According to PBEsol ΔSCF on r2SCAN+rVV10 geometries, a surface Hf atom (bonded to 6 O, and to Cl of the adsorbate; 1.1 Å below the adsorbate-free surface's top heavy atom) beside the adsorbed product of the step O-H* + O-HfCl3* → (O)2HfCl2* + HCl (earlier: HfCl4 binds at O-H and loses Cl as HCl) on hydroxylated monoclinic HfO2(001), with 7.6 bridging OH per nm² (coverage 0.95 per nm²) (remark: its lab check passed, but had no case like this; the product may have lower forms; less sure for a transition metal in a compound) has a Hf 4f7/2 chemical shift referenced to the substrate's own Hf 4f7/2 line of 0.42 eV.